DFT results

Within r2SCAN+rVV10, the reaction Si-CH3 + HF → Si-F + CH4 of one molecule with one Si-CH3 bond in amorphous SiCN:H with a hydrogen content of 39 at.% (simulation cell Si36N22C28H54) (molecule alongside one representative 1.86 Å linkage but not yet reacted, for attack on Si (linked to 3 N, 1 C) with C leaving (linked to 3 H, 1 Si, at 109°/112°/113° to the bond)) (remark: the glass is a bond-switching model) is found to have a Si–C distance (attacked atom to leaving atom) of 1.86 Å, an internuclear distance r between the attacked silicon and the fluorine of the attacking molecule of 3.61 Å, a distance of the transferred hydrogen atom from the molecule's fluorine atom of 0.99 Å and an internuclear distance r from the migrating H to the leaving-group C of 3.62 Å.
Within DFT (PBEsol), Y on Ru's site in hcp Ru (P63/mmc) (remark: this method missed its lab check) is found to have a hydrostatic strain-induced shift in formation energy at ΔV/V = -1.5% of 297 meV, a hydrostatic strain-induced shift in formation energy at ΔV/V = +1.5% of -297 meV, a change in defect formation energy at -2% biaxial strain in the (001) plane of 451 meV, a change in defect formation energy at +2% biaxial strain in the (001) plane of -459 meV, a strain-induced shift in formation energy, uniaxial stress along [100], ε = -1% of 80 meV and a strain-induced shift in formation energy, uniaxial stress along [100], ε = +1% of -86 meV.
gaseous Mo(NtBu)(OH) (name: (tert-butylimido)(hydroxo)molybdenum) was studied in binary-encounter-Bethe (BEB) theory on Hartree-Fock orbitals with an ωB97M-V threshold (remark: not checked against measurements; Hartree-Fock's electronic state may differ from DFT's), where its ⟨σ_ion v⟩ for Maxwellian electrons at kT_e = 2 eV equals 6.6e-16 m³/s, its ⟨σ_ion v⟩ for Maxwellian electrons at kT_e = 3 eV equals 4.3e-15 m³/s, its ⟨σ_ion v⟩ for Maxwellian electrons at kT_e = 5 eV equals 2.5e-14 m³/s and its ⟨σ_ion v⟩ for Maxwellian electrons at kT_e = 10 eV equals 1.3e-13 m³/s.
monoclinic Sr4Hf3O10 (P21/c) was studied in HSE06 on r2SCAN+rVV10 geometries (remark: the Ruddlesden-Popper cell can't hold tilts that may lower it), where its theoretical electronic band gap equals 5.8 eV.
Within transition-state theory on r2SCAN+rVV10, the reaction [C2F3O2]* + MoCl5 → Cl* + [C2F3O2]MoCl4* at a full inhibitor layer of CF3COOH (bound by CF3COOH + OH* → C2O2F3* + H2O; 3.6 per nm²), less one molecule per cell, on amorphous Al2O3 surface with an OH density of 7.2 nm⁻² (A = 1.11 nm², P = 10 Pa) (remark: not checked against measurements; from a constrained structure, not a true saddle; one patch of a glass that a learned potential made; the slab has a lower form; the top lies beyond the product, and no barrier on the way was located; with estimated vibrations) is found to have a log10 of the prefactor of the reaction from the adsorbed state in s⁻¹ at 400 °C of 13.2.
The reaction ZnCl2* + N2H4(g) → ZnCl2(N2H4)* at a top Zn atom (originally bonded to 3 O) on bare (10-10) surface of wurtzite ZnO (in-plane supercell area: 1.34 nm2) was studied in ωB97M-V//r2SCAN+rVV10 (remark: not checked against measurements; a state may be metastable), where its ΔE_rxn for the ligand-uptake step equals -1.75 eV.
Within r2SCAN on HSE06 geometries, the V_Hf–V_O center in o-hafnium oxide (Pca21) (charge -1, spin 1/2, on the O site with 3 Hf at a mean 2.10 Å, about C1 symmetry, nucleus: O with 3 Hf at 2.09 to 2.10 Å, 2.71 Å from the atom with the most spin) (remark: this charge is never the stable one; the electron may be partly the host's own) is found to have a ¹⁷O quadrupolar coupling constant C_Q of 1.33 MHz and a Voronoi spin population of the atom of 0.024 electrons.
loss of the CH3N(CH3)CH2C(CH3)O ligand from Cu(CH3N(CH3)CH2C(CH3)O)* to the Cu(111) surface, leaving Cu* was studied in harmonic transition-state theory on RPBE//rev-vdW-DF2 (remark: DFT didn't follow the whole path), where its decadic logarithm of the forward rate coefficient in s⁻¹ at 200 °C equals 2.1, its decadic logarithm of the forward rate coefficient in s⁻¹ at 300 °C equals 4.1, its decadic logarithm of the forward rate coefficient in s⁻¹ at 400 °C equals 5.4 and its base-10 logarithm of the per-site reverse rate constant in s⁻¹ at 300 °C and unit coverages equals 12.3.
CoCp2 adsorbed on bare Co(0001) (adsorbed without dissociation, 1.19/nm²) was studied in vdW-DF2 (remark: the same calculation in r2SCAN+rVV10 missed its lab check; partly dissociated, with a bond stretched by over 18%; at best metastable, as a reacted form is lower in r2SCAN+rVV10), where its E_ads (negative for stable adsorption) equals -0.47 eV.
m-ZrO2 (space group P21/c) with substitutional Sc at 3.12% of cation sites and F at 1.56% of anion sites (unstressed, disorder represented by a single Zr31ScO63F quasirandom cell) was studied in r2SCAN+rVV10, where its average dynamical charge of Sc, Born (transverse) equals 3.99 e, its average dynamical charge of Zr, Born (transverse) equals 5.29 e, its average dynamical charge of O, Born (transverse) equals -2.64 e and its average dynamical charge of F, Born (transverse) equals -1.53 e.
Within r2SCAN+rVV10, one Li atom on free-standing pristine monolayer h-BN, at 6% biaxial tension (remark: not checked against measurements) is found to have a penetration barrier through the sheet from the landing site of 3.89 eV.
Within HSE06 hybrid DFT, the point defect Be_In in cubic indium oxide (In site, CN = 6 (O), d_avg = 2.19 Å, M = 2 μB (q = +1), 1 μB (q = 0)) (remark: the same atoms are lower as another defect; from an extrapolated curve; such values missed their lab check) is found to have a ΔE_rel at q = +1, initial geometry q = 0 of 0.97 eV and a S_HR in charge state +1, from the geometry of charge state 0 of 31.